Calculated properties

W/o-Hf₀.₅Zr₀.₅O₂/W stack in short circuit ((001)-oriented Pca2_1 film, (110)-oriented metal), thickness: 8 cation planes, alloy: ordered, electrodes: bcc W strained to the film, model: abrupt, single-domain, P reference: cubic fluorite, top interface: 100% Sc on the outermost cation sites and 1/2 O removed per site, P direction: top to bottom
functional: HSE06 band edges on the r2SCAN+rVV10 line-up
remark: this method missed its lab check
electron Schottky barrier height with polarization pointing away from the interface: 2.82 eV
Schottky barrier for electrons ΦBn (P toward the contact): 2.45 eV
hole Schottky barrier height with polarization pointing away from the interface: 2.96 eV
p-type Schottky barrier with polarisation pointing towards the interface: 3.32 eV